Simulation summary

When Rb2Cd3O4 in C2/c is calculated with r2SCAN shifted to the HSE06 gap, the refractive index extrapolated to infinite wavelength is 1.97, the high-frequency dielectric constant is 3.87, the optical constant n at 589 nm is 2.26, the double refraction at long wavelengths is 0.019, the Δn(589 nm) is 0.114 and the lowest photon energy with direct absorption coefficient α_dir ≥ 1 μm⁻¹ is 2.09 eV. When Ba2Pb3O8 in C2/m is calculated with r2SCAN shifted to the HSE06 gap, the refractive index extrapolated to infinite wavelength is 2.05, the high-frequency dielectric constant is 4.19, the optical constant n at 589 nm is 2.14, the double refraction at long wavelengths is 0.060, the Δn(589 nm) is 0.063 and the lowest photon energy with direct absorption coefficient α_dir ≥ 1 μm⁻¹ is 2.87 eV. When Cr2 Np1 Rb3 Se6 in No. 12 is calculated with r2SCAN+rVV10 shifted to the HSE06 gap, the refractive index extrapolated to infinite wavelength is 2.68, the high-frequency dielectric constant is 7.20, the optical constant n at 589 nm is 2.07, the double refraction at long wavelengths is 0.449, the Δn(589 nm) is 0.568 and the lowest photon energy with direct absorption coefficient α_dir ≥ 1 μm⁻¹ is 1.41 eV. We ran r2SCAN shifted to the HSE06 gap on Ag2 F6 Y1 in No. 12 and found that its refractive index extrapolated to infinite wavelength is 2.32, its high-frequency dielectric constant is 5.40, its optical constant n at 589 nm is 1.37, its double refraction at long wavelengths is 1.625, its Δn(589 nm) is 1.118 and its lowest photon energy with direct absorption coefficient α_dir ≥ 1 μm⁻¹ is 0.89 eV. We ran r2SCAN shifted to the HSE06 gap on Ac1 Cu1 O6 Pu1 in No. 5 and found that its refractive index extrapolated to infinite wavelength is 2.25, its high-frequency dielectric constant is 5.06, its optical constant n at 589 nm is 2.43, its double refraction at long wavelengths is 0.155, its Δn(589 nm) is 0.273 and its lowest photon energy with direct absorption coefficient α_dir ≥ 1 μm⁻¹ is 2.55 eV. When C6H6CdN8O4 in No. 15 is calculated with r2SCAN+rVV10 shifted to the HSE06 gap, the refractive index extrapolated to infinite wavelength is 1.67, the high-frequency dielectric constant is 2.79, the optical constant n at 589 nm is 1.69, the double refraction at long wavelengths is 0.154, the Δn(589 nm) is 0.163 and the V-number is 46. We ran r2SCAN shifted to the HSE06 gap on KCuTeS3 in Cmcm and found that its refractive index extrapolated to infinite wavelength is 3.96, its high-frequency dielectric constant is 15.6, its optical constant n at 589 nm is 3.24, its double refraction at long wavelengths is 2.431, its Δn(589 nm) is 1.733 and its lowest photon energy with direct absorption coefficient α_dir ≥ 1 μm⁻¹ is 0.72 eV. We ran r2SCAN+rVV10 shifted to the HSE06 gap on CaIn2Se4 in I422 and found that its refractive index extrapolated to infinite wavelength is 2.63, its high-frequency dielectric constant is 6.92, its optical constant n at 589 nm is 2.89, its double refraction at long wavelengths is 0.238, its Δn(589 nm) is 0.324 and its lowest photon energy with direct absorption coefficient α_dir ≥ 1 μm⁻¹ is 2.57 eV.